DFT results

According to r2SCAN+D3(BJ), BiAsSb2S3Te3 [Pm] (on the lattice of ScBiSb2S3Te3) (remark: doubtful) has an onset of strong absorption (10 per μm) of 1.137 eV. At the r2SCAN level, Ta2Mn4GeSi [P4/mmm] (on the lattice of V2Mn4GeSi) shows a density of states within about 0.2 eV of the Fermi level of 0.846 states/eV per atom, a shear modulus (Hill average) of 159.6 GPa, a Young's modulus (Hill average) of 420.5 GPa, an elastic constant C11 of 588.8 GPa, an elastic constant C12 of 267.1 GPa and an elastic constant C13 of 270.1 GPa.